Calculated properties

We ran GFN1-xTB (tight binding) on In2PAs [P-4m2] (+3% uniaxial strain along [001]) and found that its energy relative to the unstrained structure is 2.974 meV per atom and its longitudinal stress in uniaxial tension (+) or compression (−) is 1.212 GPa. We ran PBE on HfFePd [P-62c] and found that its mean atomic volume is 16.5 A^3/atom.